DFT results

PdAl6 (Cmcm) by DFT-r2SCAN => ρ 3.97 g cm⁻³, signed distance to the hull of all other phases (positive above) 105 meV/atom, cohesive energy Ec 3.86 eV/atom, density of states at the Fermi level 0.38 per eV per atom